First-principles data

According to r2SCAN, Ga2 Se1 Y2 [R-3m, no. 166] (+3% biaxial strain in the (0001) plane) has a volume of 23.1 Å³/atom.

At the MACE-MPA-0 (machine-learned potential) level, AlGaTa2O8 [Cm] shows a volume of 12.5 Å³/atom.